Calculated properties

When Ti(NMe2)4 adsorbed on bare Si(100), with buckled dimers (p(2×2)) (adsorbed as the whole molecule, 0.85 per square nanometre) is calculated with ωB97M-V//r2SCAN+rVV10 (remark: the same calculation in r2SCAN+rVV10 missed its lab check; partly dissociated, with a bond stretched by over 18%), the adsorbate binding energy E_b (more negative = stronger binding) is -3.73 eV.

We ran HSE06-D3//r2SCAN+rVV10 on CO2 on clean MgO(100) (adsorbed as the whole molecule, 0.71 per square nanometre) and found that its adsorbate binding energy E_b (more negative = stronger binding) is -0.87 eV.

When SiF2 adsorbed on α-quartz SiO2(0001) with 9.7 geminal silanols per nm² (coverage 0.70 per nm², intact) is calculated with ωB97M-V//r2SCAN+rVV10 (remark: the same calculation in r2SCAN+rVV10 missed its lab check), the adsorbate binding energy E_b (more negative = stronger binding) is -0.58 eV.

We ran HSE06-D3//r2SCAN+rVV10 on EtSH adsorbed on a free monolayer of WSe2 (coverage 0.66 per nm², intact) (remark: not checked against measurements) and found that its adsorbate binding energy E_b (more negative = stronger binding) is -0.51 eV.

We ran rev-vdW-DF2 on the cyclo[CH2CH2CH2CH2CH2] ring adsorbed on Si-terminated PtSi(011) (b < a < c setting) (remark: this method missed its lab check) and found that its adsorption energy ΔE_ads (exothermic negative) is -0.43 eV and its formation energy ΔE_f with respect to gaseous CH4 and H2 is 3.03 eV.

We ran RPBE//rev-vdW-DF2 on AlCl_ads on copper (111) (remark: the same calculation in rev-vdW-DF2 missed its lab check) and found that its adsorption energy ΔE_ads (exothermic negative) is -1.77 eV and its ΔE_f (vs. Al(s), HCl(g), H2(g)) is -1.43 eV.

We ran RPBE//rev-vdW-DF2 on HCOOH_ads on ruthenium (10-11) (remark: the same calculation in rev-vdW-DF2 missed its lab check) and found that its adsorption energy ΔE_ads (exothermic negative) is 0.00 eV and its formation energy relative to H2O(g), CH4(g) and H2(g) is 2.13 eV.

When CH3Cl adsorbed on Si-terminated HfSi(210) (axes b < c < a) is calculated with optB88-vdW//rev-vdW-DF2 (remark: the same calculation in rev-vdW-DF2 missed its lab check), the adsorption energy ΔE_ads (exothermic negative) is -0.83 eV and the formation energy relative to CH4(g), HCl(g) and H2(g) is -0.01 eV.